First-principles data

Task: estimate the LAK with a full core hole on r2SCAN geometries result for an O atom (neighbours Ga at 1.81 Å (which has 4 O), Ga at 1.85 Å (4 O), In at 2.08 Å (5 O)) in amorphous InGaZnO4 of low density (5.24 g/cm³) (defect-free, quenched sample 5, 1 eV broadening, energy scale calibrated to ZnO's measured peak) (remark: such values missed their lab check; a learned potential made the glass).
Answer: rising-edge energy at 0.25 Mb in the O K-edge absorption spectrum 532.65 eV, center of gravity of the O K-edge absorption from 528 to 548 eV 538.72 eV, oxygen K-edge absorption peak energy (1st of 3 peaks) 534.4 eV, energy position of oxygen K-edge XANES peak 2 of 3 537.7 eV and O K-edge XANES peak position (peak 3 of 3) 543.4 eV

Task: estimate the r2SCAN+rVV10 result for an antiparallel bilayer of CdI2-type ZnBr2 on PtSe2 sliding from AbC AcB to AbC BaC stacking (sites lettered from the bottom, anions in capitals, strained to a common lattice) (remark: not checked against measurements).
Answer: a-axis lattice constant 3.701 angstrom, biaxial strain in the PtSe2 layer 0.36 %, biaxial strain of the CdI2-type ZnBr2 layer -0.63 %, shift in the vacuum electrostatic potential step, Δ(V_above − V_below) -72.6 mV, 2D switchable OOP polarization (half the absolute change in dipole moment per area) 0.321 pC/m and interlayer adhesion energy in AbC BaC stacking 14.94 meV/Å²

Q: What does PBEsol ΔSCF on r2SCAN+rVV10 geometries give for a surface Y atom (bonded to 5 O, and to Cl of the adsorbate; 1.5 Å below the adsorbate-free surface's top heavy atom) beside reacted MoO2Cl2 (split into ClMoO2 (on O and Y) and Cl (on Y)) on hydroxylated bixbyite Y2O3(111), with 3.1 bridging OH per nm² (coverage 0.52 per nm²) (remark: its lab check passed, but had no case like this; its calibration, in a metal, may not carry over; other products may be lower; less sure for a transition metal in a compound)?
A: The Y 3d5/2 binding energy (referenced to the vacuum level of the adsorbate-free surface, calibrated to one measured line) is 160.28 eV.

Q: What does binary-encounter-Bethe (BEB) theory on G0W0 levels//ωB97X-D3(BJ) give for gaseous NbCl5 (name: niobium pentachloride) (remark: not checked against measurements)?
A: The total electron-impact ionization cross section Q_ion(12 eV) is 0.206 Å², the total electron-impact ionization cross section Q_ion(15 eV) is 2.75 Å², the total electron-impact ionization cross section Q_ion(20 eV) is 8.23 Å², the total electron-impact ionization cross section Q_ion(30 eV) is 15.1 Å², the total electron-impact ionization cross section Q_ion(50 eV) is 20.4 Å² and the total electron-impact ionization cross section Q_ion(70 eV) is 21.2 Å².

Task: estimate the hybrid DFT (HSE06) result for a Be-for-Si substitution (Be_Si) in quartz (silica) (#154) (charge -1, spin 1/2, about C1 symmetry, nucleus: Si with 4 O at 1.61 Å, 4.25 Å from the atom with the most spin) (remark: the isotropic part lacks core polarization).
Answer: weakest principal silicon-29 hyperfine coupling -1.60 MHz, ²⁹Si hyperfine parameter A2 (principal values ordered by magnitude) -1.62 MHz and largest-magnitude principal value of the ²⁹Si hyperfine tensor -2.71 MHz

Task: estimate the PBEsol on HSE06 geometries result for Ni on Al's site in α-Al2O3 (R-3c) (charge -1, spin 1, about C3 symmetry, nucleus: Al with 6 O at 1.83 to 2.01 Å, 2.76 Å from the atom with the most spin, mean of 3 alike) (remark: the isotropic part lacks core polarization).
Answer: isotropic ²⁷Al HFCC -2.06 MHz and axial part b of the aluminum-27 hyperfine interaction (A∥ = A_iso + 2b) 0.80 MHz

Q: What does DFT (r2SCAN) give for a near-interfacial Si DB (three back bonds to O) with added S in a stack of SiO2 on {0001}-oriented 4H-SiC (in a-SiO2 4.6 Å from interface 1, the Si-face 4H-SiC(0001)/a-SiO2 interface) (remark: one site in one model; shallow levels aren't counted; a lower structure may be missing)?
A: The q(EF = E_VBM), 4H-SiC is 0.00 e and the stable charge q for a Fermi energy at the 4H-SiC conduction-band edge is -1 e.

Task: estimate the DFT (r2SCAN) result for cleavage on the (10-11) plane of Bi (R-3m) (A7 structure, cut between atomic planes 2.01 Å apart) (remark: not checked against measurements).
Answer: unrelaxed cleavage energy (total for both faces) 1.224 J/m², critical cleavage stress σc for rigid separation 6.81 GPa, opening δ at σ_max 0.8 angstrom and rigid W_sep per broken bond 0.50 eV

Task: estimate the rev-vdW-DF2//r2SCAN+rVV10 result for the removal of one surface atom as NH3(g) on GaN(0001) (0.75 ML NH2 and 0.25 ML NH3 filling the Ga top sites) + 5.7 HCl adsorbed per nm² (1.05 nm² surface cell) (remark: not checked against measurements; a rebuilt layer, which a real surface needn't reach; an upper bound; the polar slab has an unscreened field).
Answer: ΔE_removal at the most favorable site found, with any ligands drawn from the surface 1.83 eV

Task: estimate the r2SCAN+rVV10 result for a gain peak (mostly the symmetric C-H stretch of CH3 bonded to Al) in the infrared difference spectrum (after less before, reacting groups only, field normal to the surface, 20 cm-1 line width) of the step AlMe3 → AlMe2* + Me* on pristine Ru(0001) (cell area 1.0 nm²) (remark: such values missed their lab check in r2SCAN+rVV10; the product may have lower forms).
Answer: vibrational frequency in the harmonic approximation 2999 cm^-1

Task: estimate the DFT (r2SCAN) result for Ar hopping between interstitial positions in ruthenium monosilicide (RuSi) (#221) (at the highest saddle point of the 3D migration path, Ar with 2 Si and 4 Ru neighbors and host Si off-site, while at the energy minimum Ar displaces one Si and sits on its site) (remark: rough, from a coarse k-mesh).
Answer: trace of the relaxation volume tensor 34.1 Å³

Q: What does r2SCAN+rVV10 give for the reaction NH3 → NH2* + H* (dissociative adsorption) on clean monoclinic WO3(001) (1.08 nm² surface cell) (remark: this method missed its lab check on barriers; the saddle may be that of another motion)?
A: The barrier height referenced to the adsorbed state is 1.97 eV, the ΔE‡ measured from the infinitely separated reactants is 0.40 eV and the reverse barrier height Eb,rev is 0.04 eV.